Calculated properties

intermetallic Sc₂NiRh (#123) by DFT-r2SCAN → states at the Fermi level per eV per atom of its element (Sc 3d) 0.40, states at the Fermi level per eV per atom of its element (Ni 3d) 0.45, states at the Fermi level per eV per atom of its element (Rh 4d) 0.26
manganese scandium indium selenide MnScInSe₃ (#63) by r²SCAN + spin-orbit coupling → magnetic anisotropy constant 0.15 MJ/m³, magnetic anisotropy energy 0.14 meV per magnetic atom
calcium nickel platinum carbide Ca₃Ni₆PtC₂ (#166) by DFT-r2SCAN → volume 13.4 Å³/atom
chromium titanium tin oxide CrTiSnO₆ (#102) by r²SCAN+U → magnetic moment 0.22 μB/atom
YAl3N4 (Cm) by DFT-r2SCAN → elastic constant (C44) 47.1 GPa, elastic constant (C55) 43.6 GPa, elastic constant (C66) 75.6 GPa, elastic constant (C15) -6.3 GPa, elastic constant (C25) -1.7 GPa, elastic constant (C35) -0.6 GPa
intermetallic DyNi₂Ga₃ (#191) by DFT-r2SCAN (remark: metallic, and in good metals electrons carry most of the heat) → bulk over shear modulus 2.09, longitudinal sound speed 4.86 km/s, transverse sound speed 2.62 km/s, mean sound speed 2.93 km/s, Debye temperature 351 K, minimum lattice thermal conductivity 0.91 W/(m K)
nickel ruthenium zinc germanide NiRuZnGe (#216) by DFT-r2SCAN → interband ε2 (3 eV) 12, interband ε2 (5 eV) 7.7
magnesium indium vanadium oxide MgIn₂VO₆ (#1) by r²SCAN+U → elastic constant (C24) 16.7 GPa, elastic constant (C25) 0.1 GPa, elastic constant (C26) 3.1 GPa, elastic constant (C34) 5.8 GPa, elastic constant (C35) 6.3 GPa, elastic constant (C36) 0.9 GPa